Within HSE06, Ti4W (I4/m, no. 87) is found to have a lowest ω_opt(Γ) (< 0 if imaginary) of 62.72 cm-1.